Calculated properties

crystal & system & functional & remark & quadrupole coupling C_Q of ¹⁷O [MHz] \\
\hline
amorphous In-Ga-Zn oxide (In:Ga:Zn = 1:3:6) & O atom (bonded to 2 Ga and 1 Zn at 1.82 to 1.98 Å), defect-free, quenched sample 7 & HSE06 on r2SCAN geometries & such values missed their lab check; a learned potential made the glass & 5.69 \\